Computed values

Nb3B2(201) surface (space group P4/mbm, tetragonal) / r2SCAN (remark: on (201), with the saddle 0.80 eV below the gas) / activation barrier Ea for dissociative adsorption of N2(g) calculated with the r2SCAN functional 0.00 eV